Calculated properties

With AM05, we obtain for rhombohedral TiGaO₃ (space group R3c, #161) a DOS near EF (about ±0.4 eV) of 0.530 states/eV per atom, a spin polarisation near the Fermi level of 88.47 % and a maximum local spin moment of 0.850 μB.
With PBE, we obtain for monoclinic SnGe₂SiO₈ (space group P2, #3) a total (electronic + ionic) dielectric constant of 16.0.
Calculations on the point defect Sb(Se) (site 2 of 3) in trigonal MnFe₅Se₆ (space group P3̄m1, #164) (1 in 18) with r2SCAN yield a DOS near EF (about ±0.4 eV) of 0.713 states/eV per atom, a spin polarisation near the Fermi level of -23.86 %, a total spin moment per cell of 36.53 μB and a maximum local spin moment of 3.702 μB.
With r2SCAN+D4, we obtain for the (110) face of cubic MgO (space group Fm3̄m, #225) (14.9 Å film) an EA of 2.11 eV. When MgO (Fm-3m) is measured, the electron affinity is 1 eV.
With WC, we obtain for an atomically thin sheet of Ga₄TeSeS₂ a mixing enthalpy ΔH_mix with respect to Ga₂SeS and Ga₂TeS in the same 2D structure of 2.634 meV/atom.
Calculations on an atomically thin sheet of PdTa₂S₄Se₂ with PBEsol yield a DOS near EF (about ±0.4 eV) of 0.177 states/eV per atom.
With PBEsol, we obtain for the (010) face of monoclinic CoNiGeSi (space group P2₁/m, #11) (6.5 Å film) an E_vac − EF of 4.71 eV.
With PBEsol, we obtain for the (10-10) surface of CrFeTe2 (space group P-3m1) (3.5 Å film) a surface energy γ of 0.74 J/m^2.
With PBE, we obtain for the (112̄0) face of rhombohedral ordered Hg₀.₅Zn₀.₅Se (space group R3m, #160) (6.3 Å film) a surface energy γ of 0.20 J/m^2.
Calculations on the point defect N(O) in orthorhombic Li₂PdO₂ (space group Immm, #71) (10% N) with LDA yield a total spin moment per cell of 0.999 μB and a maximum local spin moment of 0.332 μB.
Calculations on the point defect Ga(As) in tetragonal Ni₂Zn₂SbAs (space group P4mm, #99) (1 in 4) with PET-OMAD-S (machine-learned potential) yield a substitution energy of -0.24 eV.
Calculations on monoclinic Se₂S (space group C2, #5) with PBE+D3(BJ) yield a mean nearest-neighbour (NN) distance of sulfur for a coordination number of 2 of 2.274 Å.